Computed values

| Crystal | System | Functional | Remark | Harmonic vibrational wavenumber ν̃ [1/cm] |
|---|---|---|---|---|
| otherwise hydrogen-covered silicon (110) face | band of the Si-Cl stretch of Cl bonded to Si (one mode per cell) at the reacting site after the step SnCl4(g) → SnCl3* + Cl* (at two bonded surface atoms (bare Si and bare Si)), cell area 1.3 nm² | DFT-PBEsol | the product may have lower forms | 515 |